Computed values

Formula & System & Theory & Remark & log10 of the uptake rate ratio of Cu(111) to SiO$_{2}$ at 350 °C \\
\hline
clean (111) surface of copper in comparison with amorphous SiO$_{2}$ bearing 4.1 OH per square nanometer & initial uptake of bis(cyclopentadienyl)dihydridomolybdenum with no inhibitor, precursor at 10 Pa & transition-state theory on optB88-vdW//r2SCAN+rVV10 (no better than guessing on published processes) & r2SCAN+rVV10 missed its lab check on sticking probabilities; first steps on ideal surfaces, not a film's selectivity; one patch of a glass that a learned potential made; the slab has a lower form; this approach missed its lab check on selectivity; uptake on Cu(111) may be too high; uptake on SiO2 may be too high & 3.3 \\